Calculated properties

Q: What does SCAN give for the (110) surface of SnSi2 (I4/mmm) (9.4 Å film)?
A: The E_vac − EF is 4.4 eV.